1. Al$_2$ZnAu$_2$Ca (#164): r2SCAN meta-GGA mean atoms-in-molecules (AIM) charge on Ca 1.45 e, mean atoms-in-molecules (AIM) charge on Au -2.39 e, mean atoms-in-molecules (AIM) charge on Zn 0.18 e, mean atoms-in-molecules (AIM) charge on Al 1.57 e
2. Pt$_2$ErSi$_2$ (#139): r2SCAN meta-GGA mean atoms-in-molecules (AIM) charge on Er 1.74 e, mean atoms-in-molecules (AIM) charge on Pt -1.38 e, mean atoms-in-molecules (AIM) charge on Si 0.51 e
3. MnCu$_2$NaCl$_6$ (#15): r2SCAN+U mean atoms-in-molecules (AIM) charge on Na 0.88 e, mean atoms-in-molecules (AIM) charge on Cu 0.85 e, mean atoms-in-molecules (AIM) charge on Mn 1.48 e, mean atoms-in-molecules (AIM) charge on Cl -0.68 e
4. Al$_3$GaTi$_{12}$ (#47): r2SCAN meta-GGA mean atoms-in-molecules (AIM) charge on Ti 0.53 e, mean atoms-in-molecules (AIM) charge on Ga -1.81 e, mean atoms-in-molecules (AIM) charge on Al -1.52 e